Calculated properties

r2SCAN predicts that Sr2Rh3PtGe4 in P-4m2 has an imaginary dielectric function ε2 (interband only) at 3 eV of 8.9 and an imaginary dielectric function ε2 (interband only) at 5 eV of 5.9.
r2SCAN gives W3Al4Ge2 in C2 an imaginary dielectric function ε2 (interband only) at 3 eV of 14 and an imaginary dielectric function ε2 (interband only) at 5 eV of 19.
r2SCAN gives Sc4Ni2Zn5 in P2/m an imaginary dielectric function ε2 (interband only) at 3 eV of 12 and an imaginary dielectric function ε2 (interband only) at 5 eV of 7.6.
r2SCAN gives Mg3Cu in Pnma an imaginary dielectric function ε2 (interband only) at 0.5 eV of 128, an imaginary dielectric function ε2 (interband only) at 0.75 eV of 100, an imaginary dielectric function ε2 (interband only) at 1 eV of 80, an imaginary dielectric function ε2 (interband only) at 1.25 eV of 50, an imaginary dielectric function ε2 (interband only) at 1.5 eV of 26 and an imaginary dielectric function ε2 (interband only) at 2 eV of 12.
r²SCAN+rVV10 gives Sr2SnAs2 in P4/mbm an imaginary dielectric function ε2 (interband only) at 3 eV of 9.0 and an imaginary dielectric function ε2 (interband only) at 5 eV of 6.1.
r2SCAN predicts that Sc2AuGe2 in P4/mbm has an imaginary dielectric function ε2 (interband only) at 0.5 eV of 23, an imaginary dielectric function ε2 (interband only) at 0.75 eV of 26, an imaginary dielectric function ε2 (interband only) at 1 eV of 22, an imaginary dielectric function ε2 (interband only) at 1.25 eV of 23, an imaginary dielectric function ε2 (interband only) at 1.5 eV of 20 and an imaginary dielectric function ε2 (interband only) at 2 eV of 21.
r2SCAN gives Pd2CuZn3 in P4/mmm an imaginary dielectric function ε2 (interband only) at 3 eV of 7.0 and an imaginary dielectric function ε2 (interband only) at 5 eV of 7.8.
r2SCAN gives Ca4IrPd in C2/c an imaginary dielectric function ε2 (interband only) at 3 eV of 7.3 and an imaginary dielectric function ε2 (interband only) at 5 eV of 4.5.
r2SCAN predicts that HfCo3Si2 in P6/mmm has an imaginary dielectric function ε2 (interband only) at 0.5 eV of 16, an imaginary dielectric function ε2 (interband only) at 0.75 eV of 20, an imaginary dielectric function ε2 (interband only) at 1 eV of 29, an imaginary dielectric function ε2 (interband only) at 1.25 eV of 34, an imaginary dielectric function ε2 (interband only) at 1.5 eV of 23 and an imaginary dielectric function ε2 (interband only) at 2 eV of 19.
r2SCAN predicts that CuCoCr4S8 in F-43m has an imaginary dielectric function ε2 (interband only) at 3 eV of 8.1 and an imaginary dielectric function ε2 (interband only) at 5 eV of 6.3.
r2SCAN predicts that Ca3AuIn2 in P4/mmm has an imaginary dielectric function ε2 (interband only) at 3 eV of 7.5 and an imaginary dielectric function ε2 (interband only) at 5 eV of 4.1.
r2SCAN gives CuAu in Pm-3m an imaginary dielectric function ε2 (interband only) at 3 eV of 5.9 and an imaginary dielectric function ε2 (interband only) at 5 eV of 4.2.
r2SCAN predicts that Mg2Ag7InSb2 in Cmmm has an imaginary dielectric function ε2 (interband only) at 3 eV of 13 and an imaginary dielectric function ε2 (interband only) at 5 eV of 4.8.
r2SCAN gives LaRu2Sn2 in I4/mmm an imaginary dielectric function ε2 (interband only) at 0.5 eV of 31, an imaginary dielectric function ε2 (interband only) at 0.75 eV of 24, an imaginary dielectric function ε2 (interband only) at 1 eV of 16, an imaginary dielectric function ε2 (interband only) at 1.25 eV of 15, an imaginary dielectric function ε2 (interband only) at 1.5 eV of 20 and an imaginary dielectric function ε2 (interband only) at 2 eV of 15.
r2SCAN predicts that Y3SbS2 in P-3m1 has an imaginary dielectric function ε2 (interband only) at 0.5 eV of 34, an imaginary dielectric function ε2 (interband only) at 0.75 eV of 35, an imaginary dielectric function ε2 (interband only) at 1 eV of 16, an imaginary dielectric function ε2 (interband only) at 1.25 eV of 9.9, an imaginary dielectric function ε2 (interband only) at 1.5 eV of 7.0 and an imaginary dielectric function ε2 (interband only) at 2 eV of 6.8.
r2SCAN predicts that TiMo2Sn in Ama2 has an imaginary dielectric function ε2 (interband only) at 0.5 eV of 88, an imaginary dielectric function ε2 (interband only) at 0.75 eV of 62, an imaginary dielectric function ε2 (interband only) at 1 eV of 47, an imaginary dielectric function ε2 (interband only) at 1.25 eV of 38, an imaginary dielectric function ε2 (interband only) at 1.5 eV of 37 and an imaginary dielectric function ε2 (interband only) at 2 eV of 30.
r2SCAN gives AgPtO3 in Fd-3m an imaginary dielectric function ε2 (interband only) at 0.5 eV of 15, an imaginary dielectric function ε2 (interband only) at 0.75 eV of 6.2, an imaginary dielectric function ε2 (interband only) at 1 eV of 4.5, an imaginary dielectric function ε2 (interband only) at 1.25 eV of 8.6, an imaginary dielectric function ε2 (interband only) at 1.5 eV of 5.9 and an imaginary dielectric function ε2 (interband only) at 2 eV of 1.9.
r2SCAN predicts that Ti5Rh6Cu in Immm has an imaginary dielectric function ε2 (interband only) at 0.5 eV of 50, an imaginary dielectric function ε2 (interband only) at 0.75 eV of 33, an imaginary dielectric function ε2 (interband only) at 1 eV of 31, an imaginary dielectric function ε2 (interband only) at 1.25 eV of 31, an imaginary dielectric function ε2 (interband only) at 1.5 eV of 28 and an imaginary dielectric function ε2 (interband only) at 2 eV of 22.
r2SCAN predicts that Pt8GaSi2 in C2/m has an imaginary dielectric function ε2 (interband only) at 3 eV of 12 and an imaginary dielectric function ε2 (interband only) at 5 eV of 6.1.
r2SCAN predicts that ordered MgHf0.5Zr4.5 in P4/mmm has an imaginary dielectric function ε2 (interband only) at 0.5 eV of 90, an imaginary dielectric function ε2 (interband only) at 0.75 eV of 76, an imaginary dielectric function ε2 (interband only) at 1 eV of 54, an imaginary dielectric function ε2 (interband only) at 1.25 eV of 44, an imaginary dielectric function ε2 (interband only) at 1.5 eV of 30 and an imaginary dielectric function ε2 (interband only) at 2 eV of 21.
r2SCAN gives Hf6FePt2 in Amm2 an imaginary dielectric function ε2 (interband only) at 3 eV of 15 and an imaginary dielectric function ε2 (interband only) at 5 eV of 10.
r2SCAN gives Ni5CuB2 in Immm an imaginary dielectric function ε2 (interband only) at 0.5 eV of 106, an imaginary dielectric function ε2 (interband only) at 0.75 eV of 54, an imaginary dielectric function ε2 (interband only) at 1 eV of 33, an imaginary dielectric function ε2 (interband only) at 1.25 eV of 27, an imaginary dielectric function ε2 (interband only) at 1.5 eV of 23 and an imaginary dielectric function ε2 (interband only) at 2 eV of 17.
r2SCAN predicts that Sr2Cu6GaAl in R-3m has an imaginary dielectric function ε2 (interband only) at 0.5 eV of 99, an imaginary dielectric function ε2 (interband only) at 0.75 eV of 58, an imaginary dielectric function ε2 (interband only) at 1 eV of 37, an imaginary dielectric function ε2 (interband only) at 1.25 eV of 29, an imaginary dielectric function ε2 (interband only) at 1.5 eV of 25 and an imaginary dielectric function ε2 (interband only) at 2 eV of 12.
r2SCAN gives SrPdP in P-6m2 an imaginary dielectric function ε2 (interband only) at 0.5 eV of 0.03, an imaginary dielectric function ε2 (interband only) at 0.75 eV of 2.0, an imaginary dielectric function ε2 (interband only) at 1 eV of 25, an imaginary dielectric function ε2 (interband only) at 1.25 eV of 6.0, an imaginary dielectric function ε2 (interband only) at 1.5 eV of 1.8 and an imaginary dielectric function ε2 (interband only) at 2 eV of 7.5.
r2SCAN gives YNiRu2Ga4 in R-3m an imaginary dielectric function ε2 (interband only) at 3 eV of 9.9 and an imaginary dielectric function ε2 (interband only) at 5 eV of 7.7.
r2SCAN predicts that ScRuRhAl in F-43m has an imaginary dielectric function ε2 (interband only) at 3 eV of 11 and an imaginary dielectric function ε2 (interband only) at 5 eV of 15.
r2SCAN predicts that Ca3Mg2Au2P4 in P-3m1 has an imaginary dielectric function ε2 (interband only) at 3 eV of 10 and an imaginary dielectric function ε2 (interband only) at 5 eV of 11.
r2SCAN gives MnSnSb in Fmmm an imaginary dielectric function ε2 (interband only) at 3 eV of 19 and an imaginary dielectric function ε2 (interband only) at 5 eV of 7.4.
r2SCAN gives Y2Ni3Al9 in Cmcm an imaginary dielectric function ε2 (interband only) at 0.5 eV of 30, an imaginary dielectric function ε2 (interband only) at 0.75 eV of 27, an imaginary dielectric function ε2 (interband only) at 1 eV of 29, an imaginary dielectric function ε2 (interband only) at 1.25 eV of 29, an imaginary dielectric function ε2 (interband only) at 1.5 eV of 31 and an imaginary dielectric function ε2 (interband only) at 2 eV of 31.
r2SCAN gives Hf2Ir3In2 in R-3m an imaginary dielectric function ε2 (interband only) at 0.5 eV of 23, an imaginary dielectric function ε2 (interband only) at 0.75 eV of 22, an imaginary dielectric function ε2 (interband only) at 1 eV of 24, an imaginary dielectric function ε2 (interband only) at 1.25 eV of 22, an imaginary dielectric function ε2 (interband only) at 1.5 eV of 19 and an imaginary dielectric function ε2 (interband only) at 2 eV of 16.
r2SCAN gives LaYIrGa in Amm2 an imaginary dielectric function ε2 (interband only) at 3 eV of 9.9 and an imaginary dielectric function ε2 (interband only) at 5 eV of 8.3.
r2SCAN predicts that Y2Rh3Si in R-3m has an imaginary dielectric function ε2 (interband only) at 0.5 eV of 41, an imaginary dielectric function ε2 (interband only) at 0.75 eV of 42, an imaginary dielectric function ε2 (interband only) at 1 eV of 30, an imaginary dielectric function ε2 (interband only) at 1.25 eV of 33, an imaginary dielectric function ε2 (interband only) at 1.5 eV of 31 and an imaginary dielectric function ε2 (interband only) at 2 eV of 23.